Calculated properties

| Formula | Symmetry | System | Theory | Volume [Å³/atom] |
|---|---|---|---|---|
| TaNbN2 | Cm | +2.4% uniaxial strain along [001] | LDA | 11.2 |